[LC-ωPBE-D3(BJ)/SMD//B3LYP-D4] SiF3-NHSiH3 + HF reaction in water (Si–N bond breaking, silicon nitride cluster model), 6 extra explicit H2O, [etchant] = 1 M, associative pathway (remark: this method missed its lab check): Gibbs energy of the third intermediate relative to the separated reactants (adduct, 25 °C) = -54.7 kJ/mol, Gibbs energy of the fourth transition state relative to the separated reactants (Si-N breaks and H transfer, 25 °C) = -13.1 kJ/mol, Gibbs energy of the product complex relative to the separated reactants (25 °C) = -52.6 kJ/mol
[r2SCAN-D4/SMD//B3LYP-D4] aqueous-phase scission of the Si-N linkage of the cluster Si(NH2)2F-N(SiH3)2 (model for Si3N4) by HO2⁻, keeping the anion's O-O bond unbroken, 3 extra explicit H2O, [etchant] = 1 M, associative pathway (remark: this method missed its lab check): Gibbs energy of the third intermediate relative to the separated reactants (adduct, 25 °C) = -45.4 kJ/mol, Gibbs energy of the fourth transition state relative to the separated reactants (H transfer, 25 °C) = -26.9 kJ/mol, Gibbs energy of the fourth intermediate relative to the separated reactants (adduct, 25 °C) = -21.1 kJ/mol, Gibbs energy of the fifth transition state relative to the separated reactants (Si-N breaks and H transfer, 25 °C) = 27.6 kJ/mol, Gibbs energy of the product complex relative to the separated reactants (25 °C) = -40.0 kJ/mol
[PBE0-D3(BJ)/SMD//B3LYP-D4] Si(NH2)2(OH)-NHSiH3 + HF reaction in water (Si–N bond breaking, silicon nitride cluster model), 4 extra explicit H2O, [etchant] = 1 M, associative pathway (remark: this method missed its lab check): Gibbs energy of the third intermediate relative to the separated reactants (adduct, 25 °C) = -9.7 kJ/mol, Gibbs energy of the fourth transition state relative to the separated reactants (Si-N breaks, 25 °C) = -0.4 kJ/mol, Gibbs energy of the product complex relative to the separated reactants (25 °C) = -64.3 kJ/mol
[r2SCAN-D4/SMD//B3LYP-D4] the aqueous cleavage of the Si-N bond of SiF3-N(CH3)SiH3 (a cluster model of SiCN) by H3PO4, 3 further explicit waters, etchant at 1 mol/L, associative path (remark: this method missed its lab check): Gibbs energy of the third intermediate relative to the separated reactants (adduct, 25 °C) = -38.6 kJ/mol, Gibbs energy of the product complex relative to the separated reactants (25 °C) = -64.8 kJ/mol